DFT results

According to MS2, NbVN<sub>2</sub> (Fdd2) has a D(E) averaged from about 0.4 eV below to about 0.4 eV above E<sub>F</sub> of 0.185 states/eV per atom.